Computed values

r2SCAN predicts that Te substituting for Cu (site 1 of 2) in Cu3SbS4 (space group Pmn21) (1 in 12) has a unit-cell edge length a of 7.582 Å, a lattice constant b of 6.668 Å, a cell length c of 6.387 Å, a doped-site bond distance d_avg, averaged over the 4 nearest neighbours of 2.746 Å and a relative variation of the volume per atom of 4.258 %.
r2SCAN gives CaAgTl2Al (space group F222, #22) a unit-cell edge length a of 6.225 Å, a lattice constant b of 6.279 Å, a cell length c of 12.69 Å, a density ρ of 7.816 g/cm3, an average nearest-neighbour interatomic distance of 2.930 Å and a mean nearest-neighbour (NN) distance of silver for a coordination number of 8 of 2.965 Å.